Computed values

| formula | space group | system | functional | remark | result | experiment |
|---|---|---|---|---|---|---|
| Au6AgIn2 | - | (100)-oriented film, thickness of about 9 Å, with substitution of the outermost In by Cd | PBEsol | doubtful | DOS near E_F (about ±0.2 eV) 0.331 states/eV per atom | - |
| Sc2InAlN4 | P4/mmm | neutral Sc-on-Al antisite, 32-atom cell, from the pure elements | HSE06 | doubtful: it includes the strain energy of another functional's geometry | E_f -2.25 eV | - |
| rhombohedral KCd2Zn2As3(11-20) surface | R-3m | slab thickness = 6.3 Å | SG4 | - | E_vac − E_CBM 3.64 eV | - |
| FrRb4H5 | Immm | (100) surface, 4.2 Å film | PBEsol | - | E_vac − E_CBM 0.93 eV | - |
| tetragonal TiAu2Cu | P4/mmm | Hg substituting for Au (Hg_Au), substitution level 1/16 | HSE06 | - | DOS near E_F (about ±0.4 eV) 0.384 states/eV per atom; spin polarization P close to the Fermi level 18.43 %; total magnetization of the cell 7.907 μB; maximum local spin moment 0.836 μB | - |
| LaNiCu2 | R3m | - | optB86b-vdW | doubtful: it includes the strain energy of another functional's geometry | formation enthalpy -0.21 eV per atom | - |
| trigonal Hf2ZrS4Se2 | P-3m1 | neutral vacancy on the Se sublattice (V_Se), supercell size: 36 atoms, reference: pure elements | HSE06+D3(BJ) | doubtful: it includes the strain energy of another functional's geometry | E_f 4.03 eV | - |
| Fe2CoSnN | P4/mmm | neutral Fe vacancy, 30-atom cell | PBEsol | - | spin polarization P close to the Fermi level -16.89 %; total magnetization of the cell 17.87 μB; maximum local spin moment 1.513 μB | - |
| Sn2Te3 | R-3m | sheet, 3 layers | PBEsol | doubtful | DOS near E_F (about ±0.2 eV) 0.520 states/eV per atom | - |
| monoclinic Ba2CaGa2P4 | C2/m | - | r²SCAN | - | formation enthalpy -1.04 eV per atom | - |
| Sr2AgPdNi8 | P-6m2 | - | PBEsol | - | DOS near E_F (about ±0.4 eV) 1.197 states/eV per atom; spin polarization P close to the Fermi level -39.31 %; maximum local spin moment 0.504 μB | - |
| A15 Mo3Ge | - | Pd substituting for Ge (Pd_Ge), substitution level 1/8 | PBEsol | - | DOS near E_F (about ±0.4 eV) 0.500 states/eV per atom | - |
| tetragonal RuPtNi2Al4 | P4mm | neutral vacancy on the Al sublattice (V_Al) (next to 6 Al, 4 Ni and 4 Pt), periodic cell with 32 atoms | HSE06 | - | DOS near E_F (about ±0.4 eV) 0.251 states/eV per atom | - |
| Ba3Ti2MnO9 | P-3m1 | - | PBEsol+SOC | - | net magnetic moment μ 0.20 μB per atom | - |
| tetragonal Fe2Co5Ni | I4/mmm | - | PBEsol+DMFT | - | largest lasting magnetic moment of any d shell in the paramagnetic regime 2.079 μB; largest instantaneous d-shell magnetic moment 2.508 μB | - |
| tetragonal Ca2Pd2Bi(100) surface | P4/mbm | slab thickness = 3.9 Å | PBEsol | - | surface energy σ 0.91 J m⁻² | - |
| Hf6CuTe2 | - | (10-10)-oriented film, thickness t ≈ 13 Å (ordered-cell indices), Ti substitution at the outermost Hf sites | HSE06 | doubtful: the cells may be in different spin or electronic states, so their differences needn't come from the stated change | DOS near E_F (about ±0.2 eV) 0.390 states/eV per atom | - |
| Y3NiZn2Al3 | P-62m | (10-10) surface, 6.0 Å film | optB86b-vdW | - | work function 3.18 eV | - |
| trigonal CaCuIn | P31m | neutral Cu antisite on the In site (Cu_In), periodic cell with 27 atoms | HSE06 | - | DOS near E_F (about ±0.4 eV) 0.438 states/eV per atom | - |
| tetragonal LaZnSi | I41md | - | PET-MAD-S 1.6 (machine-learned potential) | without LO-TO splitting | maximum zone-center phonon frequency (no LO-TO splitting) 264 cm-1 | - |
| cubic V | Pm-3n | - | HSE06 | - | DOS near E_F (about ±0.2 eV) 0.516 states/eV per atom | - |
| tetragonal PtGaAl4 | I41/amd | - | PBEsol | - | elastic tensor component C33 166.7 GPa; elastic tensor component C44 70.31 GPa; ν_H 0.274; aggregate compressional wave velocity V_P 5.496 km/s; speed of sound (shear waves, polycrystal) 3.067 km/s; Debye temperature Θ_D from the average sound velocity 391.4 K | - |
| Li3LaAgAu3 | Cm | - | PBEsol | - | crystallographic density D_x 9.695 g/cc; ⟨d_NN⟩ 2.686 Å; mean nearest-neighbour (NN) distance of silver for a coordination number of 10 2.817 Å; mean nearest-neighbour (NN) distance of gold for a coordination number of 10 2.872 Å | - |
| ZnSe | Cmc21 | - | HSE06 | - | calculated bandgap energy 2.38 eV | ZnSe (F-43m): band gap 2.67 eV (300 K, direct) |